First-principles data

Q: What does PBEsol give for monoclinic BaAg₂GeSe₃S [Cm] (ε_biax = +1.5% in the (010) plane)?
A: The DOS near EF (about ±0.2 eV) is 0.010 states/eV per atom, the elastic strain energy is 2.320 meV atom⁻¹ and the mean in-plane stress (negative in compression) is 1.014 GPa.